Computed values

compound & system & functional & remark & reaction energy (electronic) [eV] & free energy change of the reaction at 200 °C, 1 bar of each gas [eV] & free energy change of the reaction at 300 °C, 1 bar of each gas [eV] & free energy change of the reaction at 400 °C, 1 bar of each gas [eV] \\
\hline
reaction Ru(PhEt)(chd)(g) + 5 CH3CH2OH(g) → Ru(s) + 5 CH3CHO(g) + 7 C2H4(g) & PhEt: ethylbenzene, chd: 1,3-cyclohexadiene & r2SCAN+rVV10//rev-vdW-DF2 & this method missed its lab check, putting depositions too far uphill & 6.79 & 0.86 & -0.20 & -1.25 \\
reaction Mo(N(CH3)2)4(g) + 8/3 SiH4(g) → Mo(s) + 8/3 SiH3N(CH3)2(g) + 2/3 N2(g) + 8/3 CH4(g) & - & optB88-vdW//rev-vdW-DF2 & this method missed its lab check, putting depositions too far uphill & -3.59 & -5.27 & -5.63 & -5.99 \\